Q: What does DFT (r2SCAN) give for an O atom (bonded to 1 In and 2 Ga; 3.18 Å from the defect) at an O vacancy (charge 0; the missing O was bonded to 2 In and 1 Ga; nearest metals In at 1.4 Å, In at 2.3 Å, Ga at 2.4 Å, In at 3.1 Å and Zn at 3.2 Å) in amorphous InGaZnO4 (cooled at 3 K/ps) (remark: such values missed their lab check; a learned potential made the glass)?
A: The ¹⁷O quadrupole coupling constant (C_Q) is 4.79 MHz and the η (EFG) is 0.24.

Q: What does HSE06 on r²SCAN geometries give for an O atom (bonded to 1 Ga and 3 Zn; 3.32 Å from the defect) at interstitial H (charge -1; as a hydroxyl; nearest metals Ga at 2.3 Å, Zn at 2.4 Å, Zn at 2.6 Å, Zn at 2.7 Å and Zn at 3.0 Å) in a-Ga-Zn-O (cation ratio Ga:Zn = 1:2) (remark: such values missed their lab check; a learned potential made the glass; metals trap two of the electrons, and in HSE06 such forms are almost never as stable as charge +1; includes a lasting rearrangement of the glass)?
A: The ¹⁷O quadrupole coupling constant (C_Q) is -1.83 MHz.